Within MACE-MPA-0 (machine-learned potential), monoclinic C2SiTa (Pm, No. 6) is found to have a volume of 12.3 Å³ per atom. Within mBJ, delafossite AgN2Ta (R-3m, No. 166) (biaxially strained by +1% in the (0001) plane) is found to have a mean electron effective mass of 0.47 electron masses. Within WC, trigonal strontium disilicide (P-3m1, No. 164) is found to have an elastic constant C13 of 31.88 GPa, an elastic constant C33 of 69.17 GPa, an elastic constant C44 of 45.22 GPa, a Poisson's ratio (Hill average) of 0.249, a longitudinal speed of sound in a polycrystal of 5.492 km/s and a transverse speed of sound in a polycrystal of 3.173 km/s. trigonal AlGa2P2Sb (P3m1, No. 156) (using the Ga2AlAs2Sb cell parameters) was studied in PET-OMat-S (machine-learned potential), where its elastic constant C44 equals 31.71 GPa, its Poisson's ratio (Hill average) equals 0.180, its longitudinal speed of sound in a polycrystal equals 4.813 km/s, its transverse speed of sound in a polycrystal equals 3.005 km/s and its elastic Debye temperature equals 333.8 K. monoclinic ordered Mg0.5Zn0.5S0.75Se0.25 (Pm, No. 6) was studied in RPBE, where its volume equals 23.4 Å³ per atom. Rb2Au2I5Cl (Cm) was studied in r²SCAN, where its lattice constant a equals 13.38 Å, its lattice constant b equals 8.035 Å, its lattice constant c equals 8.635 Å, its density equals 5.145 g/cm³, its mean distance to the nearest neighbour equals 2.769 Å and its β of the conventional cell equals 120.9 °. Within r²SCAN, tetragonal PbTiO3 (P4mm) is found to have a calculated smallest direct gap of 2.939 eV. hexagonal titanium monocarbide (P63mc, No. 186) (using the SnC cell parameters) was studied in MACE-MPA-0 (machine-learned potential) (remark: without LO-TO splitting), where its highest zone-center phonon frequency equals 373 cm⁻¹.